At the r2SCAN+SOC level, Cd4ScZr3 (space group I4mm) shows a formation energy from the elements of -0.2 eV per atom.